Computed values

Formula  System  Theory  Remark  Result
a-In-Ga-O (cation ratio In:Ga = 3:1)  O atom (bonded to 2 In and 1 Ga; 3.54 Å from the defect) at an O vacancy (charge 0; the missing O was bonded to 1 In and 2 Ga; nearest metals Ga at 2.0 Å, In at 2.0 Å, Ga at 2.7 Å, Ga at 3.2 Å and In at 3.5 Å)  DFT (r2SCAN)  such values missed their lab check; a learned potential made the glass  oxygen-17 quadrupolar coupling C_Q 5.18 MHz; η<sub>Q</sub> 0.35
a-In-Ga-O (cation ratio In:Ga = 1:1)  O atom (bonded to 1 In and 2 Ga; 3.75 Å from the defect) at interstitial H (charge -1; as a hydroxyl; nearest metals Ga at 2.3 Å, In at 2.5 Å, In at 2.8 Å, In at 3.1 Å and In at 3.4 Å)  LAK on r²SCAN geometries  such values missed their lab check; a learned potential made the glass; metals trap two of the electrons, and in HSE06 such forms are almost never as stable as charge +1; includes a lasting rearrangement of the glass  oxygen-17 quadrupolar coupling C_Q 4.21 MHz
a-Ga-Zn-O (cation ratio Ga:Zn = 2:1)  O atom (bonded to 3 Ga at 1.88 to 1.95 Å), pristine, quenched model 1  LAK on r²SCAN geometries  such values missed their lab check; a learned potential made the glass  oxygen-17 quadrupolar coupling C_Q 6.43 MHz
amorphous In-Ga-Zn oxide (In:Ga:Zn = 3:1:1)  O atom (bonded to 3 In; 2.83 Å from the defect) at an O vacancy holding one H (charge +1; as H on metal; the missing O was bonded to 2 In, 1 Ga and 1 Zn; nearest metals Ga at 1.9 Å, In at 2.4 Å, In at 2.5 Å, Zn at 2.6 Å and In at 3.4 Å)  LAK on r²SCAN geometries  such values missed their lab check; a learned potential made the glass  oxygen-17 quadrupolar coupling C_Q 5.15 MHz
amorphous multicomponent oxide with In, Ga and Zn cations in a mole ratio of 1:1:4  O atom (bonded to 4 Zn; 3.25 Å from the defect) at an O vacancy (charge +2; the missing O was bonded to 1 Ga and 3 Zn; nearest metals Zn at 1.8 Å, Zn at 2.3 Å, Zn at 2.3 Å, Ga at 2.3 Å and Ga at 3.2 Å)  LAK on r²SCAN geometries  such values missed their lab check; a learned potential made the glass; includes a lasting rearrangement of the glass  oxygen-17 quadrupolar coupling C_Q -1.76 MHz
amorphous multicomponent oxide with In, Ga and Zn cations in a mole ratio of 2:1:1  O atom (bonded to 3 In; 3.27 Å from the defect) at interstitial H (charge -1; as H on metal; nearest metals In at 1.8 Å, Ga at 2.4 Å, In at 2.6 Å, In at 3.2 Å and Zn at 3.4 Å)  HSE06 on r²SCAN geometries  such values missed their lab check; a learned potential made the glass; usually not the lowest form at this charge; includes a lasting rearrangement of the glass  oxygen-17 quadrupolar coupling C_Q -4.59 MHz
InGaZnO<sub>4</sub> in the amorphous state  O atom (bonded to 2 Ga and 1 Zn; 2.97 Å from the defect) at interstitial H (charge -1; as H on metal; nearest metals Zn at 1.7 Å, Zn at 1.8 Å, Ga at 3.0 Å, Ga at 3.0 Å and Zn at 3.2 Å)  DFT (r2SCAN)  such values missed their lab check; a learned potential made the glass; usually not the lowest form at this charge  oxygen-17 quadrupolar coupling C_Q 6.24 MHz; η<sub>Q</sub> 0.02
Ga<sub>2</sub>O<sub>3</sub> in the amorphous state  O atom (bonded to 3 Ga; 3.37 Å from the defect) at an O vacancy (charge +2; the missing O was bonded to 3 Ga; nearest metals Ga at 2.6 Å, Ga at 2.8 Å, Ga at 2.8 Å, Ga at 3.0 Å and Ga at 3.2 Å)  DFT (r2SCAN)  such values missed their lab check; a learned potential made the glass  oxygen-17 quadrupolar coupling C_Q 3.36 MHz; η<sub>Q</sub> 0.55
amorphous multicomponent oxide with In, Ga and Zn cations in a mole ratio of 4:1:1  O atom (bonded to 2 In, 1 Ga and 1 Zn; to 2 In and 1 Ga without the defect; 3.44 Å from the defect) at an O vacancy holding two H (charge +2; as one H on metal and a hydroxyl; the missing O was bonded to 2 In, 1 Ga and 1 Zn; nearest metals In at 1.6 Å, Ga at 2.4 Å, In at 2.5 Å, Zn at 2.8 Å and In at 3.7 Å)  LAK on r²SCAN geometries  such values missed their lab check; a learned potential made the glass  oxygen-17 quadrupolar coupling C_Q 2.31 MHz
amorphous multicomponent oxide with In, Ga and Zn cations in a mole ratio of 3:1:2  O atom (bonded to 2 In, 1 Ga and 1 Zn; 2.34 Å from the defect) at an O vacancy holding one H (charge +1; as H on metal; the missing O was bonded to 2 In, 1 Ga and 1 Zn; nearest metals Zn at 2.0 Å, In at 2.1 Å, Ga at 2.3 Å, In at 2.5 Å and Zn at 3.2 Å)  LAK on r²SCAN geometries  such values missed their lab check; a learned potential made the glass  oxygen-17 quadrupolar coupling C_Q 2.19 MHz
a-In-Zn-O (cation ratio In:Zn = 2:1)  O atom (bonded to 3 In; 2.56 Å from the defect) at an O vacancy holding one H (charge -1; as H on metal; the missing O was bonded to 3 In; nearest metals In at 1.5 Å, In at 2.1 Å, In at 2.4 Å, Zn at 2.4 Å and In at 3.6 Å)  LAK on r²SCAN geometries  such values missed their lab check; a learned potential made the glass; it may ionize in a larger cell; metals trap two of the electrons, and in HSE06 such forms are almost never as stable as charge +1; includes a lasting rearrangement of the glass  oxygen-17 quadrupolar coupling C_Q 5.19 MHz
a-Ga-Zn-O (cation ratio Ga:Zn = 1:1)  O atom (bonded to 4 Zn; 3.59 Å from the defect) at an O vacancy (charge 0; the missing O was bonded to 1 Ga and 2 Zn; nearest metals Ga at 1.4 Å, Zn at 1.6 Å, Zn at 2.2 Å, Ga at 3.1 Å and Ga at 3.5 Å)  LAK on r²SCAN geometries  such values missed their lab check; a learned potential made the glass  oxygen-17 quadrupolar coupling C_Q -2.39 MHz
amorphous In-Ga-Zn oxide (In:Ga:Zn = 4:2:3)  O atom (bonded to 2 In and 2 Zn; 3.74 Å from the defect) at an O vacancy holding two H (charge +2; as one H on metal and a hydroxyl; the missing O was bonded to 2 In and 2 Ga; nearest metals Ga at 1.8 Å, Ga at 2.2 Å, In at 2.4 Å, In at 2.5 Å and Zn at 3.5 Å)  DFT (r2SCAN)  such values missed their lab check; a learned potential made the glass  oxygen-17 quadrupolar coupling C_Q 3.01 MHz; η<sub>Q</sub> 0.38
amorphous multicomponent oxide with In, Ga and Zn cations in a mole ratio of 1:2:1  O atom (bonded to 2 Ga and 1 Zn; 3.08 Å from the defect) at an O vacancy holding one H (charge -1; as H on metal; the missing O was bonded to 3 Ga; nearest metals In at 1.6 Å, Zn at 1.7 Å, In at 2.6 Å, Ga at 2.7 Å and Zn at 3.9 Å)  DFT (r2SCAN)  such values missed their lab check; a learned potential made the glass; metals trap two of the electrons, and in HSE06 such forms are almost never as stable as charge +1  oxygen-17 quadrupolar coupling C_Q -4.46 MHz; η<sub>Q</sub> 0.79
amorphous In-Ga-Zn oxide (In:Ga:Zn = 3:2:1)  O atom (bonded to 2 In, 1 Ga and 1 Zn; 2.67 Å from the defect) at interstitial H (charge -1; as a hydroxyl; nearest metals In at 2.6 Å, In at 2.7 Å, In at 2.9 Å, In at 2.9 Å and Ga at 3.2 Å)  DFT (r2SCAN)  such values missed their lab check; a learned potential made the glass; it may ionize in a larger cell; metals trap two of the electrons, and in HSE06 such forms are almost never as stable as charge +1  oxygen-17 quadrupolar coupling C_Q -3.07 MHz; η<sub>Q</sub> 0.86
amorphous multicomponent oxide with In, Ga and Zn cations in a mole ratio of 2:3:1  O atom (bonded to 1 In, 1 Ga and 2 Zn; 3.98 Å from the defect) at an O vacancy holding one H (charge -1; as H on metal; the missing O was bonded to 1 In and 2 Ga; nearest metals Ga at 2.0 Å, In at 2.1 Å, Ga at 2.2 Å, Ga at 2.6 Å and Ga at 3.4 Å)  HSE06 on r²SCAN geometries  such values missed their lab check; a learned potential made the glass; it may ionize in a larger cell; metals trap two of the electrons, and in HSE06 such forms are almost never as stable as charge +1; the sign means little, as η is near 1  oxygen-17 quadrupolar coupling C_Q 3.09 MHz
amorphous multicomponent oxide with In, Ga and Zn cations in a mole ratio of 2:2:1  O atom (bonded to 1 In, 2 Ga and 1 Zn at 1.86 to 2.57 Å), pristine, quenched model 8  r²SCAN with semicore states  such values missed their lab check; a learned potential made the glass  oxygen-17 quadrupolar coupling C_Q 3.97 MHz
a-In-Zn-O (cation ratio In:Zn = 1:3)  O atom (bonded to 1 In and 3 Zn; to 1 In and 4 Zn without the defect; 3.30 Å from the defect) at an O vacancy holding two H (charge +2; as one H on metal and a hydroxyl; the missing O was bonded to 1 In and 3 Zn; nearest metals Zn at 1.9 Å, Zn at 1.9 Å, In at 2.4 Å, Zn at 2.5 Å and Zn at 3.0 Å)  DFT (r2SCAN)  such values missed their lab check; a learned potential made the glass  oxygen-17 quadrupolar coupling C_Q 2.15 MHz; η<sub>Q</sub> 0.73
amorphous multicomponent oxide with In, Ga and Zn cations in a mole ratio of 5:1:3  O atom (bonded to 4 In; 3.26 Å from the defect) at an O vacancy (charge +2; the missing O was bonded to 2 In, 1 Ga and 1 Zn; nearest metals In at 2.3 Å, In at 2.3 Å, Zn at 2.5 Å, Ga at 2.9 Å and In at 3.3 Å)  DFT (r2SCAN)  such values missed their lab check; a learned potential made the glass; the structure isn't a minimum in HSE06; includes a lasting rearrangement of the glass  oxygen-17 quadrupolar coupling C_Q -2.70 MHz; η<sub>Q</sub> 0.60
amorphous In-Ga oxide (In:Ga = 2:1)  O atom (bonded to 2 In and 1 Ga; 3.82 Å from the defect) at an O vacancy holding two H (charge 0; as two H on metals; the missing O was bonded to 3 In and 1 Ga; nearest metals Ga at 1.9 Å, In at 2.2 Å, In at 2.3 Å, In at 2.5 Å and In at 3.4 Å)  HSE06 on r²SCAN geometries  such values missed their lab check; a learned potential made the glass  oxygen-17 quadrupolar coupling C_Q 5.42 MHz
a-In-Zn-O (cation ratio In:Zn = 5:1)  O atom (bonded to 3 In and 1 Zn; 3.50 Å from the defect) at interstitial H (charge -1; as H on metal; nearest metals In at 1.8 Å, In at 2.6 Å, In at 2.7 Å, In at 3.0 Å and In at 3.1 Å)  HSE06 on r²SCAN geometries  such values missed their lab check; a learned potential made the glass; usually not the lowest form at this charge; the sign means little, as η is near 1  oxygen-17 quadrupolar coupling C_Q -2.06 MHz
a-In-Zn-O (cation ratio In:Zn = 1:1)  O atom (bonded to 3 In and 1 Zn; 3.15 Å from the defect) at an O vacancy (charge 0; the missing O was bonded to 3 In and 1 Zn; nearest metals Zn at 1.8 Å, In at 2.0 Å, In at 2.5 Å, In at 2.7 Å and Zn at 2.8 Å)  LAK on r²SCAN geometries  such values missed their lab check; a learned potential made the glass  oxygen-17 quadrupolar coupling C_Q -2.54 MHz
amorphous multicomponent oxide with In, Ga and Zn cations in a mole ratio of 5:1:6  O atom (bonded to 1 In and 3 Zn; 3.54 Å from the defect) at interstitial H (charge +1; as a hydroxyl; nearest metals In at 2.6 Å, In at 2.6 Å, In at 2.7 Å, In at 2.8 Å and Zn at 3.5 Å)  DFT (r2SCAN)  such values missed their lab check; a learned potential made the glass; includes a lasting rearrangement of the glass  oxygen-17 quadrupolar coupling C_Q -1.27 MHz; η<sub>Q</sub> 0.66
amorphous In-Ga-Zn oxide (In:Ga:Zn = 1:3:2)  O atom (bonded to 1 In and 2 Ga; 3.36 Å from the defect) at an O vacancy holding two H (charge +2; as one H on metal and a hydroxyl; the missing O was bonded to 2 In, 1 Ga and 1 Zn; nearest metals Ga at 1.7 Å, In at 2.2 Å, Zn at 2.6 Å, In at 2.7 Å and Ga at 3.7 Å)  DFT (r2SCAN)  such values missed their lab check; a learned potential made the glass  oxygen-17 quadrupolar coupling C_Q 5.20 MHz; η<sub>Q</sub> 0.88